Computed values

crystal & space group & theory & formation energy [eV per atom] \\
\hline
tetragonal Pd$_{12}$CuAu$_{3}$ & P4/mmm, No. 123 & DFT (r2SCAN) & -0.06 \\
triclinic C$_{12}$H$_{18}$N$_{2}$O$_{3}$S & P$\bar{1}$, No. 2 & r2SCAN+rVV10 & -0.27 \\